DFT results

compound; space group; system; method; remark; highest-frequency Γ mode without LO–TO splitting [1/cm]
ordered Ga0.5Al0.5P; R-3m; +2% isotropic strain within the (0001) plane; GFN1-xTB (tight binding); without LO-TO splitting; 390
TaAgCl6; R-3; 1 GPa; HISS; without LO-TO splitting; 398